crystal & symmetry & system & method & result \\
\hline
scheelite-type CaMoO$_4$ & - & - & r2SCAN meta-GGA & lowest optical phonon at the zone centre (negative if imaginary) 113.3 cm⁻¹ \\
Ti$_2$NbN$_3$ & I4/mmm, no. 139 & +2.4% biaxial strain in the (001) plane, other dimensions held & PET-MAD-S 1.6 (machine-learned potential) & energy relative to the unstrained cell 22.08 meV/atom; mean in-plane stress, positive in tension 13.76 GPa \\
In4Se3S & - & sheet, +2% biaxial strain in its plane & PET-OMAD-S (machine-learned potential) & energy relative to the unstrained cell 5.585 meV/atom; mean in-plane stress, positive in tension 1.256 N/m \\
MnP-type NiSi & - & +6.75% shear strain between [010] and [100] & r2SCAN meta-GGA & density of states within about 0.2 eV of the Fermi level 0.245 states/eV per atom \\